Simulation summary

CsGeCl3 (R3m) by PET-OMAD-S (machine-learned potential) -> G<sub>Hill</sub> 8.35 GPa, polycrystalline Young's modulus (Hill) 20.13 GPa, elastic stiffness constant C<sub>11</sub> 21.43 GPa, elastic stiffness constant C<sub>12</sub> 5.33 GPa, elastic stiffness constant C<sub>13</sub> 7.27 GPa, elastic stiffness constant C<sub>33</sub> 19.69 GPa
HgCd<sub>2</sub>S<sub>2</sub>Se (P3m1, No. 156) by Stillinger-Weber (force field) (remark: without LO-TO splitting) -> maximum zone-center phonon frequency (no LO-TO splitting) 369 cm^-1